At the DFT-HSE06 level, Bi2SeS2 (space group Immm) shows a calculated minimum direct band gap of 1.32 eV, a calculated energy gap including spin-orbit interaction of 0.41 eV and a calculated direct band gap with SOC of 0.44 eV.
At the r2SCAN+rVV10 level, cesium tin bromide (Cs<sub>4</sub>Sn<sub>3</sub>Br<sub>10</sub>) (space group #139) shows an energy separation ΔE to the next valence band of 0.43 eV.